DFT results

Within DFT (PBEsol), the (110) tetragonal TiWCr$_{2}$C$_{2}$ surface in No. 99 (8.5 Å thin film) (remark: doubtful) is found to have a calculated band-gap energy of 0.00 eV.
Within HSE06@PBE, the (110) monoclinic LiAsSe$_{2}$ surface in No. 12 (5.4 Å thin film) is found to have an EA of 4.72 eV.